A Pd atom occupying a Ca lattice site in brownmillerite Ca2Al2O5 (substituted fraction x = 1/8) was studied in r²SCAN, where its substitution energy E_sub equals 7.17 eV. Ag substituting for Ru in Mg2RuGa (P63/mmc) (1 in 8) was studied in r²SCAN (remark: doubtful), where its substitution energy E_sub equals 0.21 eV. An In atom occupying an Al lattice site in Ti2MoAlC2 (#186) (substituted fraction x = 1/8) was studied in HSE, where its substitution energy E_sub equals 0.55 eV. Within PET-OMat-S (machine-learned potential), an As atom occupying a S lattice site in a sheet of HfS2 (substituted fraction x = 1/24) is found to have a substitution energy E_sub of 2.63 eV.